{"formula": "Zn2SnO4 (P4122) doped with 3.1×10^21 cm^-3 Mo on Zn sites (12.5% substitution)", "case": "ordered array of neutral impurities, 6 nearest-neighbor O, pure host's r2SCAN lattice, spin-orbit coupling neglected", "xc": "TASK on r²SCAN geometries", "remark": "not checked against measurements; the valence band edge is ill-defined", "calculated average energy of the spin-majority Mo d gap state, referenced to the valence-band maximum [eV]": 1.85, "calculated onset of the majority-spin Mo d-derived gap states above the VBM [eV]": 1.48, "calculated top of the spin-majority Mo d states within the gap relative to the valence band maximum [eV]": 2.05, "occupation of the Mo d level in the gap, majority spin [%]": 100, "Mo contribution to the Mo d level within the band gap, majority-spin channel [%]": 78}